{"formula": "diffusion of the Al self-interstitial along the coincidence interface of Al-terminated θ-CuAl2(001) with TiN(001)", "case": "matched at 1:4 surface cells, rotated by 0°, TiN strained by 0.3% and 0.3%", "xc": "RPBE", "remark": "the same calculation in r2SCAN missed its lab check; an idealized interface; the defect's lowest form includes an antisite, and might come apart", "point-defect segregation energy from bulk CuAl₂ (negative if exothermic) [eV]": -0.94}
{"formula": "diffusion of the interstitial O along the (211) twin boundary in θ-CuAl2", "xc": "GGA-PBEsol", "remark": "not checked against measurements", "point-defect segregation energy from bulk CuAl₂ (negative if exothermic) [eV]": -0.41}
{"formula": "diffusion of the Al self-interstitial along the coincidence interface of Al-terminated θ-CuAl2(001) with two sheets of graphene", "case": "matched at 3:20 surface cells, rotated by 15°, graphene strained by 3.5% and -0.4%", "xc": "rev-vdW-DF2", "remark": "the same calculation in r2SCAN missed its lab check; an idealized interface; the defect's lowest form includes an antisite, and might come apart", "point-defect segregation energy from bulk CuAl₂ (negative if exothermic) [eV]": -0.41}
{"formula": "diffusion of the Cu vacancy along the coincidence interface of Al-terminated θ-CuAl2(001) with O-terminated α-quartz SiO2(0001)", "case": "matched at 3:5 surface cells, rotated by 15°, SiO2 strained by 3.5% and -0.4%", "xc": "RPBE", "remark": "the same calculation in r2SCAN missed its lab check; an idealized interface", "point-defect segregation energy from bulk CuAl₂ (negative if exothermic) [eV]": -0.94}